## gaseous SiH(NHtBu)2, name: bis(tert-butylamido)hydridosilicon
G0W0@ωB97X-D3(BJ)//ωB97X-D3(BJ) results
remark: not checked against measurements
ionization energy of occupied level 7, counted from the highest, degenerate levels grouped: 12.5 eV
ionization energy of occupied level 8, counted from the highest, degenerate levels grouped: 12.7 eV
ionization energy of occupied level 9, counted from the highest, degenerate levels grouped: 13.1 eV
ionization energy of occupied level 10, counted from the highest, degenerate levels grouped: 13.3 eV
ionization energy of occupied level 11, counted from the highest, degenerate levels grouped: 13.7 eV
ionization energy of occupied level 12, counted from the highest, degenerate levels grouped: 13.9 eV

## gaseous WH2F, name: fluorodihydridotungsten
G0W0@ωB97X-D3(BJ)//ωB97X-D3(BJ) results
remark: not checked against measurements
ionization energy of occupied level 7, counted from the highest, degenerate levels grouped: 12.8 eV
ionization energy of occupied level 8, counted from the highest, degenerate levels grouped: 15.2 eV
ionization energy of occupied level 9, counted from the highest, degenerate levels grouped: 15.5 eV
ionization energy of occupied level 10, counted from the highest, degenerate levels grouped: 16.1 eV
ionization energy of occupied level 11, counted from the highest, degenerate levels grouped: 36.0 eV

## gaseous RhF2Cl, name: chlorodifluororhodium
G0W0@ωB97X-D3(BJ)//ωB97X-D3(BJ) results
remark: not checked against measurements
ionization energy of occupied level 7, counted from the highest, degenerate levels grouped: 12.5 eV
ionization energy of occupied level 8, counted from the highest, degenerate levels grouped: 13.2 eV
ionization energy of occupied level 9, counted from the highest, degenerate levels grouped: 13.4 eV
ionization energy of occupied level 10, counted from the highest, degenerate levels grouped: 13.9 eV
ionization energy of occupied level 11, counted from the highest, degenerate levels grouped: 14.4 eV
ionization energy of occupied level 12, counted from the highest, degenerate levels grouped: 14.7 eV

## gaseous Co(CO)(NO)(N2), name: carbonyl(dinitrogen)(nitrosyl)cobalt
G0W0@ωB97X-D3(BJ)//ωB97X-D3(BJ) results
remark: not checked against measurements; spin-contaminated
ionization energy of occupied level 7, counted from the highest, degenerate levels grouped: 9.5 eV
ionization energy of occupied level 8, counted from the highest, degenerate levels grouped: 10.1 eV
ionization energy of occupied level 9, counted from the highest, degenerate levels grouped: 14.3 eV
ionization energy of occupied level 10, counted from the highest, degenerate levels grouped: 14.4 eV
ionization energy of occupied level 11, counted from the highest, degenerate levels grouped: 15.4 eV
ionization energy of occupied level 12, counted from the highest, degenerate levels grouped: 15.5 eV

## gaseous RuO2, name: ruthenium dioxide
G0W0@ωB97X-D3(BJ)//ωB97X-D3(BJ) results
remark: not checked against measurements
ionization energy of occupied level 7, counted from the highest, degenerate levels grouped: 29.4 eV

## gaseous Ti(SiMe3)Cl3, name: trichloro(trimethylsilyl)titanium
G0W0@ωB97X-D3(BJ)//ωB97X-D3(BJ) results
remark: not checked against measurements
ionization energy of occupied level 7, counted from the highest, degenerate levels grouped: 13.6 eV
ionization energy of occupied level 8, counted from the highest, degenerate levels grouped: 13.7 eV
ionization energy of occupied level 9, counted from the highest, degenerate levels grouped: 14.2 eV
ionization energy of occupied level 10, counted from the highest, degenerate levels grouped: 14.7 eV
ionization energy of occupied level 11, counted from the highest, degenerate levels grouped: 15.9 eV
ionization energy of occupied level 12, counted from the highest, degenerate levels grouped: 22.3 eV

## gaseous PhCN, name: benzonitrile
G0W0@ωB97X-D3(BJ)//ωB97X-D3(BJ) results
ionization energy of occupied level 7, counted from the highest, degenerate levels grouped: 13.6 eV
ionization energy of occupied level 8, counted from the highest, degenerate levels grouped: 13.9 eV
ionization energy of occupied level 9, counted from the highest, degenerate levels grouped: 15.3 eV
ionization energy of occupied level 10, counted from the highest, degenerate levels grouped: 15.7 eV
ionization energy of occupied level 11, counted from the highest, degenerate levels grouped: 16.1 eV
ionization energy of occupied level 12, counted from the highest, degenerate levels grouped: 17.1 eV

## gaseous P(iPr)Cl2, name: dichloro(isopropyl)phosphine
G0W0@ωB97X-D3(BJ)//ωB97X-D3(BJ) results
ionization energy of occupied level 7, counted from the highest, degenerate levels grouped: 14.2 eV
ionization energy of occupied level 8, counted from the highest, degenerate levels grouped: 14.4 eV
ionization energy of occupied level 9, counted from the highest, degenerate levels grouped: 14.9 eV
ionization energy of occupied level 10, counted from the highest, degenerate levels grouped: 15.7 eV
ionization energy of occupied level 11, counted from the highest, degenerate levels grouped: 16.2 eV
ionization energy of occupied level 12, counted from the highest, degenerate levels grouped: 18.4 eV

## gaseous Mo(NtBu)H, name: (tert-butylimido)hydridomolybdenum
G0W0@ωB97X-D3(BJ)//ωB97X-D3(BJ) results
remark: not checked against measurements
ionization energy of occupied level 7, counted from the highest, degenerate levels grouped: 10.2 eV
ionization energy of occupied level 8, counted from the highest, degenerate levels grouped: 10.4 eV
ionization energy of occupied level 9, counted from the highest, degenerate levels grouped: 10.8 eV
ionization energy of occupied level 10, counted from the highest, degenerate levels grouped: 12.4 eV
ionization energy of occupied level 11, counted from the highest, degenerate levels grouped: 12.7 eV
ionization energy of occupied level 12, counted from the highest, degenerate levels grouped: 13.2 eV

## gaseous Ni(CO)3(NH3), name: amminetricarbonylnickel
G0W0@ωB97X-D3(BJ)//ωB97X-D3(BJ) results
remark: not checked against measurements
ionization energy of occupied level 7, counted from the highest, degenerate levels grouped: 17.8 eV
ionization energy of occupied level 8, counted from the highest, degenerate levels grouped: 18.5 eV
ionization energy of occupied level 9, counted from the highest, degenerate levels grouped: 18.7 eV
ionization energy of occupied level 10, counted from the highest, degenerate levels grouped: 28.9 eV
ionization energy of occupied level 11, counted from the highest, degenerate levels grouped: 34.4 eV

## gaseous Ge(O)H, name: hydridooxogermanium
G0W0@ωB97X-D3(BJ)//ωB97X-D3(BJ) results
remark: not checked against measurements
ionization energy of occupied level 7, counted from the highest, degenerate levels grouped: 16.6 eV
ionization energy of occupied level 8, counted from the highest, degenerate levels grouped: 17.4 eV
ionization energy of occupied level 9, counted from the highest, degenerate levels grouped: 27.8 eV
ionization energy of occupied level 10, counted from the highest, degenerate levels grouped: 28.8 eV

## gaseous WO2Br2, name: dibromodioxotungsten
G0W0@ωB97X-D3(BJ)//ωB97X-D3(BJ) results
remark: not checked against measurements
ionization energy of occupied level 7, counted from the highest, degenerate levels grouped: 13.9 eV
ionization energy of occupied level 8, counted from the highest, degenerate levels grouped: 13.9 eV
ionization energy of occupied level 9, counted from the highest, degenerate levels grouped: 14.2 eV
ionization energy of occupied level 10, counted from the highest, degenerate levels grouped: 14.4 eV
ionization energy of occupied level 11, counted from the highest, degenerate levels grouped: 14.7 eV
ionization energy of occupied level 12, counted from the highest, degenerate levels grouped: 15.1 eV

## gaseous BOF2, name: difluorooxoboron
G0W0@ωB97X-D3(BJ)//ωB97X-D3(BJ) results
remark: not checked against measurements
ionization energy of occupied level 7, counted from the highest, degenerate levels grouped: 16.9 eV
ionization energy of occupied level 8, counted from the highest, degenerate levels grouped: 18.4 eV
ionization energy of occupied level 9, counted from the highest, degenerate levels grouped: 18.8 eV
ionization energy of occupied level 10, counted from the highest, degenerate levels grouped: 19.6 eV
ionization energy of occupied level 11, counted from the highest, degenerate levels grouped: 20.0 eV
ionization energy of occupied level 12, counted from the highest, degenerate levels grouped: 20.8 eV

## gaseous Zr(MeCp)Me, name: methyl(methylcyclopentadienyl)zirconium
G0W0@ωB97X-D3(BJ)//ωB97X-D3(BJ) results
remark: not checked against measurements
ionization energy of occupied level 7, counted from the highest, degenerate levels grouped: 12.7 eV
ionization energy of occupied level 8, counted from the highest, degenerate levels grouped: 12.9 eV
ionization energy of occupied level 9, counted from the highest, degenerate levels grouped: 13.0 eV
ionization energy of occupied level 10, counted from the highest, degenerate levels grouped: 13.7 eV
ionization energy of occupied level 11, counted from the highest, degenerate levels grouped: 14.8 eV
ionization energy of occupied level 12, counted from the highest, degenerate levels grouped: 14.8 eV

## gaseous As(CF3)3, name: tris(trifluoromethyl)arsine
G0W0@ωB97X-D3(BJ)//ωB97X-D3(BJ) results
ionization energy of occupied level 7, counted from the highest, degenerate levels grouped: 17.6 eV
ionization energy of occupied level 8, counted from the highest, degenerate levels grouped: 19.9 eV

## gaseous AsOCl3, name: trichlorooxoarsenic
G0W0@ωB97X-D3(BJ)//ωB97X-D3(BJ) results
ionization energy of occupied level 7, counted from the highest, degenerate levels grouped: 16.0 eV